{"formula": "amorphous InZnO_x (In/Zn = 5/1)", "case": "O atom (bonded to 3 In and 1 Zn at 2.13 to 2.27 Å), defect-free, melt-quenched sample 5", "xc": "r2SCAN", "remark": "such values missed their lab check; a learned potential made the glass", "quadrupole coupling C_Q of ¹⁷O [MHz]": -2.84, "field-gradient asymmetry η": 0.38}
{"formula": "HfZrO4", "sg": "Pc", "case": "Sr–F defect pair (Sr_Hf–F_O), polar orthorhombic phase, Hf and Zr in alternate (001) planes, charge 0, spin 1/2, on the O site with 2 Hf and 1 Zr at a mean 2.11 Å, about C1 symmetry, nucleus: O with 1 Hf at 2.01 Å, 1 Zr at 2.14 Å, 1 O at 2.26 Å and 1 Sr at 2.52 Å, 2.26 Å from the atom with the most spin", "xc": "DD-PBE0 on HSE06 geometries", "remark": "this charge is never the stable one; the defect's images may have set the spin's place", "isotropic ¹⁷O hyperfine coupling a [MHz]": -45.6, "axial ¹⁷O hyperfine coupling b (A∥ = a + 2b) [MHz]": -72.2, "quadrupole coupling eQVzz/h of ¹⁷O [MHz]": -7.34, "net spin on the atom (in its Voronoi cell) [electrons]": 0.455}
{"formula": "w-Al0.67Sc0.33N(0001) capacitor (Mo(110) electrodes, shorted, V = 0)", "case": "8 cation planes thick, ordered alloy with zigzag chains of the rarer cation, bcc Mo strained to fit the film, single domain, with 1/3 O added for each outermost cation at its top interface, polarized toward the top interface, at the interface that the polarization points away from", "xc": "r2SCAN+rVV10", "remark": "not checked against measurements; an interface reacted", "areal density of contacts from the film's N to the electrode's Mo [per nm²]": 19.3, "shortest length of contacts from the film's N to the electrode's Mo [Å]": 2.06, "mean length of contacts from the film's N to the electrode's Mo [Å]": 2.33, "areal density of contacts from the film's Al to the electrode's Mo [per nm²]": 13.3, "shortest length of contacts from the film's Al to the electrode's Mo [Å]": 2.66, "mean length of contacts from the film's Al to the electrode's Mo [Å]": 2.92}
{"formula": "an O dangling bond (backed by three Hf) with added H near the interface of amorphous HfO2 on monolayer MoS2", "case": "1.5 Å into the amorphous HfO2 from interface 2", "xc": "HISS", "remark": "one site in one model; a lower structure may be missing; not checked against measurements", "binding energy (positive if bound) relative to a free H atom (charge 0 before and after) [eV]": 5.09, "binding energy (positive if bound) relative to a free H atom (Fermi level at mid-gap of monolayer MoS2) [eV]": 4.42, "binding energy (positive if bound) relative to a free H atom (Fermi level at the CBM of monolayer MoS2) [eV]": 3.35}
{"formula": "diamond(111), with one H on each top C atom", "case": "ordered monolayer of the alkene C6H12 (C-H* + R-CH=CH2 → C-CH2CH2R*, R = butyl)", "xc": "BEEF-vdW on rev-vdW-DF2 geometries", "remark": "not checked against measurements; a small difference, which magnifies errors", "reaction energy per added molecule (on going from 3.65 to 4.56 per nm², negative if favourable) [eV]": -0.6, "reaction energy per added molecule (on going from 4.56 to 5.21 per nm², negative if favourable) [eV]": 0.5}
{"formula": "interstitial Cl in amorphous InGaZnO4 of low density (5.24 g/cm³)", "case": "at a site where it rests at charge -1 as a chloride ion, with Cl bonded to Zn at 2.52 Å, In at 2.70 Å, In at 2.87 Å, Fermi level at the conduction band minimum, against ½Cl2", "xc": "r2SCAN", "remark": "a learned potential made the glass; not checked against measurements; one site in one model; includes a lasting rearrangement of the glass", "formation energy (charge -1) [eV]": -1.55}
{"formula": "GaN (10-10) slab with every top Ga bonded to one NH2 and every top N to one H, after swapping 4.1 NH2/nm² for Br", "case": "removal of one surface atom as GaBr3(g), periodic surface cell, 0.99 nm² in area", "xc": "r2SCAN+rVV10", "remark": "not checked against measurements; an upper bound", "removal energy (at the easiest site found, with any ligands taken from the surface) [eV]": 9.09}
{"formula": "reaction HCOOH* → HCO* + OH* on Ir(111) precovered with 1.9 (MeCp) per nm²", "case": "slab area 1.61 × 10⁻¹⁴ cm² per cell", "xc": "harmonic transition-state theory on optB88-vdW//rev-vdW-DF2", "remark": "the same calculation in rev-vdW-DF2 missed its lab check on clean surfaces' barriers; any barrier to entering the layer is left out", "log10 of the reaction probability per collision from the gas (300 °C, if the layer doesn't block it)": -1.8}